Computed values

B20 NiSi in #198, +3% uniaxial strain parallel to [110]; PBE; density of electronic states g(E) within roughly 0.2 eV on either side of the Fermi level: 0.327 states/eV per atom; E_strained − E_unstrained: 3.336 meV/atom